At the PBE level, rhombohedral Sc₂In₂Al₃GaO₁₂ in #146 shows a formation energy of -2.56 eV/atom. At the PBEsol level, the (010) surface of Li2SbNbO6 in Amm2 (6.6 Å film) shows an electron affinity of 5.54 eV. At the PW91 level, a neutral Al vacancy (site 2 of 4) in Cu3Al5 in Pmm2 (32-atom cell) shows a density of states within about 0.4 eV of the Fermi level of 0.335 states/eV per atom. At the r²SCAN level, a film with its surfaces parallel to the (110) planes of FeCo (thickness of about 10 Å, with substitution of the outermost Co by Ti) (remark: doubtful) shows a density of states within about 0.2 eV of the Fermi level of 0.617 states/eV per atom, a spin polarisation near the Fermi level of -26.46 % and a largest spin moment on one atom of 2.953 μB. At the WC level, the (010) surface of Co4HfZrSi4 in C2/m (5.5 Å film) shows a density of states within about 0.2 eV of the Fermi level of 1.013 states/eV per atom. At the r²SCAN level, CsCoCl3 in P63/mmc shows a magnetic moment of 0.60 μB/atom. At the LDA+SOC level, monoclinic Na₃BSe₂S in #9 shows an electron effective mass of 1.23 m_e. At the PBEsol level, a Cd dopant on a Li site in cubic ordered Na₀.₇₅Li₀.₂₅I in #215 (1-in-4 replacement) shows a net spin moment of the cell of 1 μB and a largest spin moment on one atom of 0.317 μB. At the rev-vdW-DF2 level, monoclinic InTaS₂Se₂(001) in #14 (film thickness 9.5 Å) (remark: doubtful: it includes the strain energy of another functional's geometry) shows a surface energy of 0.20 J/m2. According to AM05, a neutral S vacancy (next to 1 Cd and 3 Mg) in MgCd2ZnS4 in P3m1 (32-atom cell) has a calculated widest gap near the Fermi level of 1.876 eV and a calculated gap between filled and empty levels of 1.876 eV. According to PBE, rhombohedral Cd₂Al₃InO₈ in #166 has a volume of 11.7 Å³/atom. According to PBE+D3, a freestanding sheet of ordered GeS₁.₅Se₀.₅ (remark: doubtful) has an ionization potential of 6.04 eV. According to PBE0@PBE, trigonal ordered CdSe₀.₅Te₀.₅(11-20) in #156 (film thickness 4.5 Å) has a calculated smallest direct gap of 3.594 eV. At the PBE level, β-LiPb(110) in #221 (film thickness 12.6 Å) shows a mean distance to the nearest neighbour of 3.056 Å, a distance between the film's outermost nuclei of 10.11 Å and a shortest distance between two atoms of 3.035 Å. At the PBEsol level, a freestanding sheet of ordered CrBr₀.₅Cl₂.₅ shows a magnetic moment of 0.75 μB/atom. At the PBEsol level, a neutral Pt vacancy (site 2 of 3) in Pt3Al in P4/mbm (32-atom cell) shows a density of states within about 0.4 eV of the Fermi level of 0.561 states/eV per atom.